First-principles data

r2SCAN+SOC run on Hg2PtCu3 (P-3m1) finished: formation enthalpy = 0.02 eV/atom
PET-OMat-S (machine-learned potential) run on SrTaP2O8 (C2/m), using the SrVP2O8 cell parameters (remark: without LO-TO splitting) finished: top zone-centre optical mode = 1167 cm⁻¹
PBEsol run on ZrCoGa5 (P4/mmm) finished: ρ(300 K) = 16.2 μΩ·cm
HSE06 run on Fe5Al4Si (P4/mmm), +1.5% biaxial strain parallel to (110) (remark: doubtful: the cell isn't fully relaxed) finished: mean density of states in a window of roughly ±0.2 eV centred on EF = 0.271 states/eV per atom, spin polarisation in the vicinity of the Fermi level = -32.59 %, largest on-site spin moment = 2.775 μ_B, strain energy per atom = 55.07 meV per atom, half-trace of the in-plane stress tensor (compression negative) = 0.829 GPa
HSE06 run on HgSc4As4Se (R3m), -3% uniaxial deformation along [11-20] finished: cell parameter along the c axis = 52.95 Å, crystallographic density Dx = 4.443 g/cm^3, mean nearest-neighbour distance = 2.607 Å, shortest Se–neighbor distance in the first coordination shell = 2.572 Å, largest Se–ligand distance in the first coordination shell = 2.747 Å, strain averaged over the two transverse directions = 1.169 %
HSE06+D3 run on InSBr (C2/m) finished: calculated lowest direct bandgap = 3.044 eV
DD-RSH-CAM run on TiSi3C4 (P-4m2) finished: calculated lowest direct bandgap = 2.278 eV
HSE06 run on HfPbO4 (P-421m) finished: calculated lowest direct bandgap = 2.441 eV
PBEsol run on NaCaSeCl (R3m) (remark: without LO-TO splitting) finished: top zone-centre optical mode = 237 cm⁻¹
r2SCAN run on ordered Mg0.125Cd0.875S (P3m1) finished: hole effective mass (harmonic mean over directions) = 0.479 m_0
SG4 run on MgPbHgSnTe4 (P2/m) finished: V/N = 29.1 Å³/atom
HSE06 run on LiSn2Cl5 (P1) finished: polycrystalline shear wave velocity = 1.140 km/s, Debye temperature from elastic constants = 121.0 K
r2SCAN+rVV10 run on cubic AlN (F-43m), -3% uniaxial deformation along [110] finished: strain energy per atom = 10.64 meV per atom, uniaxial tensile stress (negative in compression) = -11.17 GPa
HSE06 run on HgGa2Se4 (P-42m) (remark: without LO-TO splitting) finished: top zone-centre optical mode = 268 cm⁻¹
HSE06 run on ordered Cd0.5Zn0.5Al2O4 (F-43m) finished: calculated band gap = 5.07 eV
HSE06 run on ScCu4Cd (F-43m), +1.2% biaxial strain parallel to (110) finished: V/N = 15.0 Å³/atom
HSE03 run on InAl2P2As (I-4m2) finished: calculated lowest direct bandgap = 2.316 eV, hole effective mass (harmonic mean over directions) = 0.273 m_0
LDA run on Cu3Si (P6_3/mmc) finished: formation enthalpy = -0.10 eV/atom [experimental value: Cu3Si (phase not stated): formation enthalpy -13.6 kJ/mol]
PET-OMat-S (machine-learned potential) run on AlBAsSb (Pmm2), +3% uniaxial deformation along [001] finished: V/N = 21.5 Å³/atom
PET-OMat-S (machine-learned potential) run on Co2MoSi3 (P-4m2) finished: elastic tensor component C44 = 83.02 GPa, νH = 0.303, longitudinal acoustic velocity (polycrystalline average) = 6.984 km/s, polycrystalline shear wave velocity = 3.715 km/s, Debye temperature from elastic constants = 517.5 K
PBEsol run on ordered SrRhGe0.5Si0.5 (P4mm) finished: formation enthalpy = -0.76 eV/atom
r2SCAN run on Ca2NiSbO6 (Fm-3m) finished: mean density of states in a window of roughly ±0.4 eV centred on EF = 0.153 states/eV per atom, frequency of the highest optical mode at Γ in the computed cell = 791.8 cm⁻¹
PBEsol run on ordered Ga0.25Al0.75As0.5Sb0.5 (P3m1), applied [0001]–[11-20] shear of +1.12% (remark: without LO-TO splitting) finished: top zone-centre optical mode = 353 cm⁻¹
r2SCAN run on Ba2HfO4 (I4/mmm) finished: frequency of the highest optical mode at Γ in the computed cell = 801.4 cm⁻¹
PBEsol run on ordered Rb0.5Cs0.5YSe2 (P-6m2) finished: elastic tensor component C13 = 22.75 GPa, elastic tensor component C33 = 72.74 GPa, elastic tensor component C44 = 23.74 GPa, νH = 0.250, longitudinal acoustic velocity (polycrystalline average) = 3.785 km/s, polycrystalline shear wave velocity = 2.185 km/s
BEEF-vdW run on ordered MoS0.5Te1.5 (P-3m1), -3% biaxial strain parallel to (0001) (remark: without LO-TO splitting) finished: top zone-centre optical mode = 401 cm⁻¹
SOGGA run on Hg2Mg4SeTe5 (P3m1) finished: lowest ω_opt(Γ) (< 0 if imaginary) = 14.15 cm⁻¹
PBEsol run on CaCuMgSi2 (I-4m2) finished: V/N = 18.0 Å³/atom
PET-OMat-S (machine-learned potential) run on Li2BaCaSb2 (P-3m1) finished: elastic tensor component C44 = 26.00 GPa, νH = 0.188, longitudinal acoustic velocity (polycrystalline average) = 3.968 km/s, polycrystalline shear wave velocity = 2.459 km/s, Debye temperature from elastic constants = 265.2 K
PBEsol run on ordered Cd0.5Zn0.5GeSb2 (I-4) finished: V/N = 29.5 Å³/atom
rVV10 run on ZrBr4 (P2/c) finished: V/N = 32.2 Å³/atom
PBEsol run on B2 YIn finished: mean density of states in a window of roughly ±0.2 eV centred on EF = 0.498 states/eV per atom, average band velocity magnitude at EF = 4.158 10⁵ m/s, direction-averaged ωp = 3.573 eV, product of resistivity and electron mean free path, averaged over directions = 23.60 10⁻¹⁶ Ω m²